Calculated properties

crystal  symmetry  functional  atomic volume [A^3/atom]
ordered Sn0.5Si0.5O2  P2_1, no. 4  PBE  19
FeNiO2  P4/mmm  PBE  10